Simulation summary

DFT-PBEsol predicts that anatase TiO2:Sc,Ta (1 Sc and 1 Ta at Ti sites, 16-formula-unit cell) (lowest arrangement found, stress-free, space group Pmm2, the ideal anatase cell's axes a ≤ b, single domain at 0 K and fixed strain) (remark: the same calculation in r2SCAN+rVV10 missed its lab check) has an isotropic average of the static dielectric tensor of 61.0, an ε_s along a of 88.5, a static κ along the b axis of 68.2 and a static dielectric constant along c of 26.3.
DFT-r2SCAN gives aluminum-doped ZrO2 in the polar Pca2_1 phase, Al on 6.25% of cation sites with compensating V_O on 1.56% of O sites (film orientation (111), -1% biaxial strain, Zr30Al2O63 simulation cell, one quasi-random structure) (remark: not checked against measurements; the polar phase is strongly distorted) a one third of the trace of the static dielectric tensor at fixed strain of 33.3, a clamped out-of-plane dielectric constant of the film (static) of 34.0, a direction-averaged optical permittivity of 4.91, a long-axis (a) static dielectric constant, strain-clamped of 20.9, a static dielectric tensor component ε_22 at constant strain of 29.9 and a static dielectric constant along the polar c axis at fixed strain of 49.0.
r²SCAN+rVV10 with PBEsol's Born charges and ε∞ gives Ruddlesden-Popper Ca2TiO4 ((001) film at 0% biaxial strain, space group Pbca, the ideal Ruddlesden-Popper cell's axes a ≤ b, single domain at 0 K and fixed strain) (remark: this method missed its lab check) an isotropic average of the static dielectric tensor of 54.2, a zero-frequency dielectric constant for E ⊥ film plane of 18.1, an ε_s along a of 72.2, a static κ along the b axis of 72.2 and a static dielectric constant along c of 18.1.
DFT-r2SCAN predicts that monoclinic (P21/c) Hf0.5Zr0.5O2 with Al on 12.5% and Ti on 6.25% of cation sites and compensating vacancies on 3.12% of O sites (stress-free, Hf13Zr13Al4Ti2O62 SQS supercell, one configuration) has a one third of the trace of the static dielectric tensor at fixed strain of 19.0, a lowest principal clamped static permittivity ε^S of 16.2, an intermediate principal static dielectric constant (strain-clamped) of 19.4 and a largest principal static ε_r at constant strain of 21.3.
DFT-PBEsol gives polar orthorhombic (Pca21) Hf0.5Zr0.5O2 with Mg on 6.25% of the cation sites and compensating vacancies on 3.12% of the O sites ((111) film at 0% biaxial strain, one quasi-random Hf15Zr15Mg2O62 cell) (remark: not checked against measurements) a one third of the trace of the static dielectric tensor at fixed strain of 24.3, a clamped out-of-plane dielectric constant of the film (static) of 24.8, a direction-averaged optical permittivity of 5.16, a long-axis (a) static dielectric constant, strain-clamped of 20.8, a static dielectric tensor component ε_22 at constant strain of 25.5 and a static dielectric constant along the polar c axis at fixed strain of 26.6.
r²SCAN+rVV10 with PBEsol's Born charges and ε∞ predicts that MgO in the rock-salt structure ((111)-oriented film under -1% biaxial strain, space group R-3m, pseudocubic axes with a ≤ b ≤ c, single domain, 0 K, constant strain) (remark: not checked against measurements; r2SCAN+rVV10 misses the rise in permittivity seen in real (Be,Mg)O films) has an isotropic average of the static dielectric tensor of 9.02, a zero-frequency dielectric constant for E ⊥ film plane of 9.04, an ε_s along a of 9.02, a static κ along the b axis of 9.02 and a static dielectric constant along c of 9.02.
DFT-r2SCAN predicts that tetragonal (P42/nmc) ZrO2 with uncompensated vacancies on 3.12% of the O sites (clamped to the polar phase's (111) plane at +2% biaxial strain, in its own lowest orientation, Zr32O62 cell) (remark: the same calculation in r2SCAN+rVV10 missed its lab check; the tetragonal cell is distorted, and is tetragonal only on average; functionals disagree widely) has a one third of the trace of the static dielectric tensor at fixed strain of 46.0, a static permittivity normal to the film at fixed strain, with its fourfold axis at about 55° to the film's normal of 31.7, a lowest principal clamped static permittivity ε^S of 18.4, an intermediate principal static dielectric constant (strain-clamped) of 39.2 and a largest principal static ε_r at constant strain of 80.4.
DFT (LDA) gives rutile TiO2 ((111) film at 50% of the full misfit strain on MoO2, space group C2/c, ideal rutile axes with a ≤ b, single domain, T = 0 K, constant strain) (remark: the same calculation in r2SCAN+rVV10 missed its lab check; undoped rutile TiO2 comes out much too soft) an isotropic average of the static dielectric tensor of 157, a zero-frequency dielectric constant for E ⊥ film plane of 177, an ε_s along a of 105, a static κ along the b axis of 105 and a static dielectric constant along c of 261.